At the DFT-PBEsol level, Lu4Se5S (space group No. 6) shows a calculated electronic band gap of 1.33 eV.